Within DFT (r2SCAN), Co substituting for Ni in Hf2ZrNi4Sb4 (space group I-42m) (1 in 16) is found to have a net spin moment of the cell of 1 μB and a largest spin moment on one atom of 1.085 μB.
A neutral S vacancy (site 1 of 2) in BaLaMn2S5 (space group P4/mmm) (36-atom cell) was studied in r²SCAN+rVV10 (remark: not the ground state), where its density of states within about 0.4 eV of the Fermi level equals 0.117 states/eV per atom, its spin polarisation near the Fermi level equals 7.38 %, its net spin moment of the cell equals 37.9 μB and its largest spin moment on one atom equals 4.266 μB.
Within PET-OMat-S+D3(BJ) (machine-learned potential), an atomically thin sheet of YHBrI (space group R3m, no. 160) (number of layers: 3) is found to have a cleavage energy of 0.28 J/m2.
Re(Mo) (site 2 of 2) in a sheet of Nb2WMo2S10 (1 in every 4 substituted) was studied in DFT (PBEsol), where its work function equals 5.87 eV.
Ge4S6SeTe (space group R3m, no. 160) was studied in DFT (r2SCAN), where its formation energy equals -0.16 eV/atom.
Within hybrid DFT (HSE06), CsRb3C4O4 (space group Amm2, no. 38) is found to have a density of 3.498 g/cm³, a mean distance to the nearest neighbour of 1.791 Å, a lattice constant a of 5.995 Å, a lattice constant b of 6.000 Å, a lattice constant c of 13.23 Å and a mean distance from Cs to its 9 nearest neighbours of 3.096 Å.
The (001) surface of ZrTiN2 (space group I41/amd) (10.9 Å film) was studied in DFT (PBEsol), where its work function equals 2.52 eV.
a Hf2Co4Ga3(010) slab (space group C2/m, no. 12) (t_film = 8.6 Å) was studied in DFT (r2SCAN), where its work function equals 4.27 eV.
The (010) surface of Na3HoCl6 (space group P21/c) (3.6 Å film) was studied in hybrid DFT (HSE06), where its largest spin moment on one atom equals 3.924 μB.
Within DFT (r2SCAN), VSiO3 (space group C2/c, no. 15) (remark: not the ground state) is found to have a lattice constant a of 9.498 Å, a lattice constant b of 8.985 Å, a lattice constant c of 5.047 Å, a density of 3.989 g/cm³, a mean distance to the nearest neighbour of 1.715 Å and a β of the conventional cell of 100.9 °.
Co(Fe) (q = 0) (site 5 of 5) in Fe7CoB4 (space group Amm2, no. 38) (36-atom supercell) was studied in DFT (r2SCAN), where its mean outward shift of the defect site's first shell of neighbours equals -0.009 Å and its largest shift of a host atom equals 0.035 Å.
Within DFT (PBEsol), In3GaScAlP6 (space group C2, no. 5) is found to have a volume of 23.6 Å³/atom.
InGa5Se5S (space group Cm, no. 8) was studied in DFT (LDA), where its mean electron effective mass equals 0.11 m_e.
an YRh2B2C(100) slab (space group I4/mmm, no. 139) (t_film = 7.5 Å) was studied in rev-vdW-DF2, where its density of states within about 0.2 eV of the Fermi level equals 0.357 states/eV per atom.
Sr substituting for Nb in InNbO4 (space group P2/c) (1 in 4) was studied in PBEsol+SOC, where its net spin moment of the cell equals 3 μB, its largest spin moment on one atom equals 0.523 μB and its largest orbital moment on one atom, in size equals 0.002 μB.
Within hybrid DFT (HSE06), a Rb2PdO2(010) slab (space group Cmc2_1, no. 36) (t_film = 11.2 Å) is found to have an electron affinity of 1.41 eV.
Within hybrid DFT (HSE06), MgAlSbTe (space group Cm, no. 8) is found to have a volume of 31.4 Å³/atom.
The (010) surface of Ba2Cu2HfS5 (space group C2/m) (7.8 Å film) was studied in r²SCAN+rVV10, where its surface energy equals 0.69 J/m2.
Within BEEF-vdW, Zn2SiO4-V (space group Imma, no. 74) (remark: doubtful: it includes the strain energy of another functional's geometry) is found to have a formation energy of -1.96 eV/atom. Experimentally, Zn2SiO4 (R-3) has a formation enthalpy of -1636.7 kJ/mol (298 K).
Within hybrid DFT (HSE06), cubic MgO2 is found to have a volume of 9.4 Å³/atom.
Within hybrid DFT (HSE06), a RbAu2PSe4(010) slab (space group I222, no. 23) (t_film = 12.0 Å) is found to have an electron affinity of 3.21 eV.
Within hybrid DFT (HSE06), S(N) (next to 4 Al) in Sc2Al3N5 (space group Imm2, no. 44) (1 in every 25 substituted) (remark: doubtful: it includes the strain energy of another functional's geometry) is found to have a substitution energy of 1.89 eV.
V(B) (q = 0) in NaBH3 (space group P-1, no. 2) (60-atom cell, chemical potentials of the pure elements) was studied in DFT (PBEsol), where its formation energy equals 2.46 eV.
a ScHfIrCo(110) slab (space group F-43m, no. 216) (t_film = 9.0 Å) was studied in DFT (r2SCAN), where its surface energy equals 2.02 J/m2.
Fe substituting for Zn (site 1 of 3) in Zn3BPO7 (space group Cm) (1 in 12) was studied in hybrid DFT (HSE06) (remark: doubtful: two programs disagree under PBEsol), where its calculated widest gap near the Fermi level equals 3.251 eV.
Within DFT (PBEsol), NbNiAl2 (space group P4/mmm, no. 123) is found to have a density of states within about 0.2 eV of the Fermi level of 0.453 states/eV per atom, a mean Fermi velocity of 4.276 10⁵ m/s, a shear modulus (Hill average) of 82.08 GPa, a Young's modulus (Hill average) of 210.9 GPa, an elastic constant C11 of 270.8 GPa and an elastic constant C12 of 98.15 GPa.
As(In) in InTe (space group Fm-3m, no. 225) (dopant: As, 12.5%) was studied in WC, where its density of states within about 0.4 eV of the Fermi level equals 0.443 states/eV per atom.
an In5N2PAs2(100) slab (space group Imm2, no. 44) (t_film = 5.9 Å) was studied in DFT (LDA) (remark: doubtful: it includes the strain energy of another functional's geometry), where its surface energy equals 0.80 J/m2.
Within hybrid DFT (HSE06), Hf2TiSi2 (space group P4/mbm, no. 127) is found to have a density of states within about 0.4 eV of the Fermi level of 0.558 states/eV per atom.
MnFe2Ni (space group P4mm, no. 99) was studied in hybrid DFT (HSE06) (remark: doubtful: it includes the strain energy of another functional's geometry), where its formation energy equals 0.34 eV/atom.
Within DFT (PBEsol), P(O) in B1 ZnO (1 in every 27 substituted) is found to have a net spin moment of the cell of 1 μB and a largest spin moment on one atom of 0.234 μB.
Within DFT (r2SCAN), a Zr5VRu4(110) slab (space group P4/mmm, no. 123) (t_film = 9.1 Å) (remark: doubtful) is found to have a surface energy of 1.91 J/m2.